We ran PET-OMat-S (machine-learned potential) on HfZrNbN3 (P3m1) and found that its elastic constant C44 is 172.8 GPa, its Poisson's ratio (Hill average) is 0.295, its longitudinal speed of sound in a polycrystal is 6.569 km/s, its transverse speed of sound in a polycrystal is 3.541 km/s and its elastic Debye temperature is 519.8 K.

We ran DFT-LDA on ZrHfCo₄Si₄ (P4/mmm, tetragonal) (uniaxial [110] strain of +3.6%) and found that its density of states within about 0.2 eV of the Fermi level is 0.651 states/eV per atom.